- ordered Ge$_{1.5}$Si$_{1.5}$N$_{4}$ [R-3m], S$_{N}$ defect (next to 2 Ge and 2 Si), 1 in every 16 substituted: DFT-r2SCAN lattice constant a 5.751 Å, lattice constant c 14.05 Å, mean distance from the doped site to its 4 nearest neighbours 2.214 Å, change in volume per atom 5.129 %
- ordered PdSe$_{0.5}$Te$_{0.5}$ [P-6m2]: DFT (LDA) calculated band gap 0.00 eV
- Mg$_{2}$PCl [P-6m2], (11-20)-oriented surface, film 6.7 angstroms in thickness: PBE0@PBE electron affinity 2.67 eV
- Ga$_{2}$ScAlO$_{6}$ [R3]: DFT-PBE electron effective mass 0.36 electron masses
- Cu2Sb [P4/nmm]: DFT-r2SCAN lattice constant a 4.001 Å, lattice constant c 6.056 Å; vs experiment: a = 4, c = 6.092 Å (tetragonal)
- Hf$_{2}$Zr$_{2}$NbN$_{5}$ [R3m], Vac$_{N}^{0}$ defect (next to 3 Nb and 3 Zr), calculated in a cell of 40 atoms: AM05 density of states within about 0.4 eV of the Fermi level 0.343 states/eV per atom
- VMoCo$_{2}$Ni$_{2}$ [C2]: revPBE formation energy -0.06 eV per atom
- ordered Ga$_{0.75}$Al$_{0.25}$As [Cm], (010)-oriented surface, film 8.1 angstroms in thickness: HSE06@PBE calculated band gap 2.03 eV; vs experiment: Ga0.75Al0.25As (alloy, F-43m): band gap = 1.81 eV (film, 300 K, direct, reflectivity)
- MoSi$_{2}$C$_{3}$ [P3m1], Sb$_{Si}$ defect (site 1 of 2), with 12.5% antimony: DFT-PBEsol density of states within about 0.4 eV of the Fermi level 0.382 states/eV per atom
- Si$_{2}$CGe [Pmc2$_{1}$], (110)-oriented surface, film 9.0 angstroms in thickness: PBE+D3 electron affinity 4.21 eV
- zinc blende ZnS [F-43m], (110)-oriented surface, film 5.7 angstroms in thickness: Stillinger-Weber (force field) surface energy 1.19 J/m²
- Fe [Fm-3m], (111)-oriented surface, film 13.8 angstroms in thickness: DFT-PBEsol (remark: doubtful: the reference from which the result counts may be unsound) surface energy 3.15 J/m²; vs experiment: Fe (Im-3m): mean surface energy = 2 J/m²
- HfTi$_{2}$C$_{3}$ [P-3m1], O$_{i}^{0}$ defect, 24-atom cell, chemical potentials of the pure elements: DFT-r2SCAN formation energy 1.31 eV
- ordered Hg$_{0.25}$Mg$_{0.75}$S$_{0.5}$Se$_{0.5}$ [P3m1], (11-20)-oriented surface, film 8.3 angstroms in thickness: DFT (LDA) electron affinity 3.93 eV
- ordered In$_{0.5}$Al$_{0.5}$N [Pmn2$_{1}$]: DFT-PBEsol (remark: doubtful) static dielectric constant 11.1
- AlPO$_{4}$ [I-4], (100)-oriented surface, film 10.1 angstroms in thickness: TPSS electron affinity 4.16 eV
- CdAlInTe$_{4}$ [I-4], Vac$_{Cd}^{0}$ defect, calculated in a cell of 35 atoms: DFT-r2SCAN mean outward shift of the defect site's first shell of neighbours -0.270 Å, largest shift of a host atom 0.297 Å
- ordered Sc$_{0.5}$In$_{0.5}$N [C2/m]: DFT-PBEsol lattice constant a 10.69 Å, lattice constant b 3.233 Å, lattice constant c 5.567 Å, density 6.566 g/cm³, mean distance to the nearest neighbour 2.252 Å, β of the conventional cell 99.20 °
- rutile-type SiO$_{2}$, Vac$_{O}^{0}$ defect, supercell of 24 atoms, under silicon-rich conditions: DFT-r2SCAN formation energy 2.60 eV
- RhCo4 [I4/m], (110) surface, 11.9 Å film: RPBE calculated band gap 0.00 eV
- hexagonal CdSe, (10-10)-oriented surface, film 14.9 angstroms in thickness: PBE+D4 surface energy 0.40 J/m²
- InAlO$_{3}$ [R3c], Pb$_{Al}$ defect, 1 in every 8 substituted: DFT-PBEsol (remark: doubtful) net spin moment of the cell 0.481 μB, largest spin moment on one atom 0.123 μB
- Mn$_{2}$FeNi [P4mm]: DFT (LDA) (remark: doubtful) magnetic moment 0.44 μB per atom
- TaWS$_{4}$ [C2/m]: DFT-PBE (remark: doubtful: it includes the strain energy of another functional's geometry) formation energy -1.00 eV per atom